DFT results

Fe6GaGe in No. 123
functional: DFT-PBEsol
transverse sound velocity v_t of the polycrystalline aggregate: 3.157 km/s
Debye temperature Θ_D from the average sound velocity: 464.9 K